{"compound": "beta-trisilicon tetranitride", "system": "antisite Si on the N sublattice, charge +2, spin 1/2, on the N site with 3 Si at a mean 1.73 Å, about C1 symmetry, nucleus: N with 3 Si at 1.68 to 1.75 Å, 3.03 Å from the atom with the most spin", "method": "r2SCAN on HSE06 geometries", "remark": "in a test radical the isotropic part was over 25% off the all-electron value", "isotropic ¹⁴N hyperfine coupling a [MHz]": 19.1, "axial ¹⁴N hyperfine coupling b (A∥ = a + 2b) [MHz]": 5.24}
{"compound": "wurtzite gallium mononitride", "space_group": "P6_3mc", "system": "pair made of Ga-site Al and a Ga-site vacancy, charge -2, spin 1/2, about C1 symmetry, nucleus: N with 4 Ga at 1.94 to 1.96 Å, 2.97 Å from the atom with the most spin", "method": "DD-PBE0 on HSE06 geometries", "isotropic ¹⁴N hyperfine coupling a [MHz]": 4.57, "axial ¹⁴N hyperfine coupling b (A∥ = a + 2b) [MHz]": 2.13, "quadrupole coupling eQVzz/h of ¹⁴N [MHz]": -0.05, "net spin on the atom (in its Voronoi cell) [electrons]": 0.037}
{"compound": "2H-aluminium nitride", "system": "antisite Al on the N sublattice, charge 0, spin 1, about C3v symmetry, nucleus: N with 4 Al at 1.87 to 1.92 Å, 3.17 Å from the atom with the most spin, mean of 6 alike", "method": "DD-PBE0 on HSE06 geometries", "isotropic ¹⁴N hyperfine coupling a [MHz]": 8.79, "axial ¹⁴N hyperfine coupling b (A∥ = a + 2b) [MHz]": 1.56, "net spin on the atom (in its Voronoi cell) [electrons]": 0.063}